Within r²SCAN, substitutional Ta on the W site in NbW<sub>2</sub>CN<sub>2</sub> [P-6m2, #187] (under -2.4% of biaxial strain in the (0001) plane (on the ordered crystal's own axes), 1 in 8) is found to have an electronic DOS in a window of about ±0.4 eV centered on the Fermi energy of 0.205 states/eV per atom.
Cl substituting for S (next to 3 Re) in MoRe3S4Te4 [R3m] (1 in 8) was studied in r²SCAN, where its electronic DOS in a window of about ±0.4 eV centered on the Fermi energy equals 0.183 states/eV per atom.
PdPtSTe [Pmm2, #25] was studied in PBEsol (remark: doubtful), where its electronic DOS in a window of about ±0.4 eV centered on the Fermi energy equals 0.217 states/eV per atom.
Substitutional P on the Ge site in Si<sub>2</sub>CGe [P3m1, #156] (11.1% P) was studied in PBE+rVV10L, where its electronic DOS in a window of about ±0.4 eV centered on the Fermi energy equals 0.245 states/eV per atom.
A neutral Cu-on-As antisite in lautite (CuAsS) (24-atom cell) was studied in LDA, where its electronic DOS in a window of about ±0.4 eV centered on the Fermi energy equals 0.275 states/eV per atom.
Hf6Co3NiSi6 [Cm] was studied in r²SCAN, where its electronic DOS in a window of about ±0.4 eV centered on the Fermi energy equals 0.622 states/eV per atom and its mixing enthalpy with respect to Cmcm Hf<sub>3</sub>Co<sub>2</sub>Si<sub>3</sub> and Cmcm Hf<sub>3</sub>Ni<sub>2</sub>Si<sub>3</sub> equals 1.907 meV per atom.
Within WC, a neutral In-on-Sr antisite (6-fold site) in Sr<sub>11</sub>In<sub>3</sub>Al<sub>4</sub> [Fm-3m, #225] (36-atom cell) is found to have an electronic DOS in a window of about ±0.4 eV centered on the Fermi energy of 0.694 states/eV per atom.
Within LDA, a neutral Li-on-Cd antisite in LiAg<sub>2</sub>Cd [Fm-3m, #225] (32-atom cell) is found to have an electronic DOS in a window of about ±0.4 eV centered on the Fermi energy of 0.311 states/eV per atom.
A neutral Se-on-S antisite in WTaS<sub>2</sub>Se<sub>2</sub> [P-6m2, #187] (24-atom cell) was studied in PBE+D3(BJ), where its electronic DOS in a window of about ±0.4 eV centered on the Fermi energy equals 0.364 states/eV per atom.
NbWSe<sub>4</sub> [P-6m2, #187] was studied in r²SCAN, where its electronic DOS in a window of about ±0.4 eV centered on the Fermi energy equals 0.394 states/eV per atom.
Substitutional In on the Sn site in CdSnSb<sub>2</sub> [R3m, #160] (1 in 7) was studied in PBE, where its electronic DOS in a window of about ±0.4 eV centered on the Fermi energy equals 0.251 states/eV per atom.
Within PBE, substitutional Au on the Pt site in B19 MoPt (25% Au) (remark: doubtful: the average over energy may be far from the value at the Fermi level itself, and can even change the other way) is found to have an electronic DOS in a window of about ±0.4 eV centered on the Fermi energy of 0.711 states/eV per atom.
Nb2CrB2 [P4/mbm] was studied in PBE, where its electronic DOS in a window of about ±0.4 eV centered on the Fermi energy equals 0.362 states/eV per atom.
MoReS<sub>4</sub> [Pmmn, #59] was studied in rev-vdW-DF2, where its electronic DOS in a window of about ±0.4 eV centered on the Fermi energy equals 0.419 states/eV per atom.
Within PBE, substitutional S on the C site in Re<sub>2</sub>C [P6<sub>3</sub>/mmc, #194] (1 in 8) is found to have an electronic DOS in a window of about ±0.4 eV centered on the Fermi energy of 0.285 states/eV per atom.
A neutral Mo-on-W antisite (site 1 of 2) in ordered W<sub>0.5</sub>Mo<sub>0.5</sub>N [P3m1, #156] (under -2% of biaxial strain in the (0001) plane, 32-atom cell) was studied in PW91, where its electronic DOS in a window of about ±0.4 eV centered on the Fermi energy equals 0.390 states/eV per atom.
Within PBEsol, a neutral N vacancy in WRuN [P4/nmm] (24-atom cell) is found to have an electronic DOS in a window of about ±0.4 eV centered on the Fermi energy of 0.682 states/eV per atom.
Within PBE, orthorhombic PdGe is found to have an electronic DOS in a window of about ±0.4 eV centered on the Fermi energy of 0.287 states/eV per atom.
Within LDA, Pd2SeO [Fmmm] (remark: doubtful) is found to have an electronic DOS in a window of about ±0.4 eV centered on the Fermi energy of 0.480 states/eV per atom.
Within r2SCAN+rVV10+SOC, CaPtGa [Pnma, #62] is found to have an electronic DOS in a window of about ±0.4 eV centered on the Fermi energy of 0.502 states/eV per atom.
Within PBEsol, Ag is found to have an electronic DOS in a window of about ±0.4 eV centered on the Fermi energy of 0.277 states/eV per atom.
A neutral P vacancy in BaPtP [P2<sub>1</sub>3, #198] (24-atom cell) was studied in PBEsol, where its electronic DOS in a window of about ±0.4 eV centered on the Fermi energy equals 0.414 states/eV per atom.
Sn substituting for Zn (next to 8 Al and 4 Zn) in Zn3Al5 [P2/m] (1 in 12) was studied in LDA (remark: doubtful: the k-mesh, or the interpolation on it, may be too coarse), where its electronic DOS in a window of about ±0.4 eV centered on the Fermi energy equals 0.338 states/eV per atom.
Within PBEsol, ordered Hf<sub>0.125</sub>Ti<sub>0.875</sub>Si [Fmmm, #69] is found to have an electronic DOS in a window of about ±0.4 eV centered on the Fermi energy of 0.599 states/eV per atom.
Within rev-vdW-DF2, substitutional I on the S site (site 1 of 3) in ordered PtS<sub>0.75</sub>Se<sub>1.25</sub> [P3m1, #156] (1 in 9) is found to have an electronic DOS in a window of about ±0.4 eV centered on the Fermi energy of 0.314 states/eV per atom.
ZrTiSn3Se10 [Cm] was studied in r2SCAN+rVV10, where its electronic DOS in a window of about ±0.4 eV centered on the Fermi energy equals 0.175 states/eV per atom.
BaIn<sub>4</sub>Si<sub>3</sub> [P4/mmm, #123] was studied in LAK, where its electronic DOS in a window of about ±0.4 eV centered on the Fermi energy equals 0.416 states/eV per atom.
Within PBEsol, a neutral Al-on-As antisite in Ti4AlC2As [P-6m2] (32-atom cell) is found to have an electronic DOS in a window of about ±0.4 eV centered on the Fermi energy of 0.428 states/eV per atom.
A neutral Te-on-In antisite in AgInTe<sub>2</sub> [R-3m, #166] (28-atom cell) was studied in PBEsol, where its electronic DOS in a window of about ±0.4 eV centered on the Fermi energy equals 0.440 states/eV per atom.
A neutral Ru-on-Si antisite in inverse Heusler Mn<sub>2</sub>RuSi [F-43m, #216] (32-atom cell) was studied in SCAN (remark: doubtful), where its electronic DOS in a window of about ±0.4 eV centered on the Fermi energy equals 0.535 states/eV per atom, its spin polarisation in the vicinity of the Fermi level equals 42.89 %, its net spin magnetic moment per cell equals 11.96 Bohr magnetons and its largest atomic spin magnetic moment equals 3.230 Bohr magnetons.
Within r²SCAN, a neutral Si-on-Ge antisite (next to 1 Ge and 3 Si) in ordered Ge<sub>1.5</sub>Si<sub>1.5</sub>C [P3m1, #156] (32-atom cell) is found to have an electronic DOS in a window of about ±0.4 eV centered on the Fermi energy of 0.105 states/eV per atom.
A neutral As vacancy in gray As [R-3m] (32-atom cell) was studied in WC, where its electronic DOS in a window of about ±0.4 eV centered on the Fermi energy equals 0.265 states/eV per atom.